Calculated properties

LAK run on SrCaB4C4 in P4/mcc finished: computed VBM–CBM gap = 0.69 eV
r²SCAN run on VW2Si6 (vanadium tungsten silicide) in Immm, no. 71, uniaxial strain ∥ [100]: -0.8% finished: computed VBM–CBM gap = 0.00 eV